Computed values

CdZnS2 [P3m1], -3.6% uniaxial strain along [0001], other dimensions held by PET-OMat-S (machine-learned potential) → energy relative to the unstrained structure 10.89 meV per atom, σ (uniaxial, tension positive) -4.257 GPa
Cd3HgTe4 [Pm], -3% uniaxial strain along [010] by SevenNet-0 (machine-learned potential) → energy relative to the unstrained structure 2.822 meV per atom, σ (uniaxial, tension positive) -0.785 GPa
BaAg5 [P6/mmm], -1.6% (0001) biaxial strain by PET-OMat-S (machine-learned potential) → energy relative to the unstrained structure 2.499 meV per atom, mean in-plane stress (negative in compression) -1.106 GPa
WMoS2Te2 [P-6m2], +1% uniaxial deformation along [0001] by PBE+D3(BJ) → energy relative to the unstrained structure 0.339 meV per atom, σ (uniaxial, tension positive) 0.640 GPa